Simulation summary

The (11-20) surface of ThPd2H2 (space group P6/mmm) (4.6 Å film) was studied in DFT-PBEsol, where its work function φ equals 4.51 eV.
Within DFT-PBEsol, an atomically thin sheet of Hf2Zr2TeS4Se3 is found to have a work function φ of 5.12 eV.
Measurements on ZrN (Fm-3m) find a work function of 3.9 eV. Within DFT-PBEsol, rock-salt ZrN(110) surface (space group Fm-3m, no. 225) (d_slab = 11.4 Å) is found to have a work function φ of 2.89 eV.
Within DFT-PBEsol, RuCo3Ni2(11-20) surface (space group P3m1, no. 156) (d_slab = 3.8 Å) is found to have a work function φ of 4.53 eV.
HfTaSi(010) surface (space group Amm2, no. 38) (d_slab = 3.5 Å) was studied in DFT-PBEsol, where its work function φ equals 3.93 eV.
VCoCu(010) surface (space group Imm2, no. 44) (d_slab = 14.0 Å) was studied in DFT-PBE, where its work function φ equals 4.10 eV.
Within DFT-PBE, the (10-10) surface of TiMoN2 (space group P-3m1) (5.0 Å film) is found to have a work function φ of 4.28 eV.
A (10-11)-oriented slab of Sb (ca. 11 Å thick, outermost antimony exchanged for germanium) was studied in DFT-PBE, where its work function φ equals 4.39 eV.
Experimentally, the (001) surface of Fe (Im-3m) has a work function of 4.68 eV (bcc, single crystal, (001) face). bcc Fe(001) surface (space group Im-3m, no. 229) (d_slab = 8.5 Å) was studied in DFT-r2SCAN, where its work function φ equals 3.75 eV.
Within DFT-PBE, TiAu2(001) surface (space group I4/mmm, no. 139) (d_slab = 4.2 Å) (remark: doubtful) is found to have a work function φ of 4.61 eV.
Within DFT-PBE, FeB-type HfSi(001) surface (d_slab = 10.5 Å) is found to have a work function φ of 4.04 eV.
Within DFT (LDA), the (110) surface of Co2PdNi2 (space group I4mm) (5.3 Å film) is found to have a work function φ of 5.21 eV.
A (0001)-oriented slab of Co (ca. 8 Å thick, outermost cobalt exchanged for copper) was studied in DFT-r2SCAN, where its work function φ equals 4.98 eV.
WMoSi4(110) surface (space group P4/mmm, no. 123) (d_slab = 4.5 Å) was studied in DFT-r2SCAN, where its work function φ equals 4.40 eV.
Within DFT (LDA), MoGeSi(110) surface (space group I4mm, no. 107) (d_slab = 11.5 Å) is found to have a work function φ of 4.60 eV.
Within r²SCAN+rVV10, Sn substituting for Ga in a sheet of GaAlO3 (1 in 7) (remark: doubtful) is found to have a work function φ of 7.28 eV.
Hf3C2N(001) surface (space group Immm, no. 71) (d_slab = 4.9 Å) was studied in DFT-PBEsol, where its work function φ equals 3.84 eV.
SrGe2(11-20) surface (space group P-3m1, no. 164) (d_slab = 10.3 Å) was studied in revTPSS, where its work function φ equals 3.51 eV.
orthorhombic Ca2Sn(001) surface (d_slab = 19.2 Å) was studied in r²SCAN+rVV10, where its work function φ equals 3.37 eV.
Within DFT-PBE, I substituting for Se in a sheet of SiSSe (1 in 12) (remark: doubtful) is found to have a work function φ of 5.27 eV.
Experiment gives Sn (I41/amd) a work function of 4.38 eV (clean surface in vacuum). β-Sn(110) surface (space group I41/amd, no. 141) (d_slab = 6.3 Å) was studied in WC, where its work function φ equals 4.14 eV.
Within DFT-PBEsol, PdSn4(001) surface (space group Ccce, no. 68) (d_slab = 6.4 Å) is found to have a work function φ of 4.17 eV.
L12 TaCo3(111) surface (d_slab = 6.2 Å) was studied in DFT-PBE, where its work function φ equals 4.70 eV.
TaWMo(100) surface (space group I4mm, no. 107) (d_slab = 9.5 Å) was studied in DFT-PBEsol, where its work function φ equals 4.28 eV.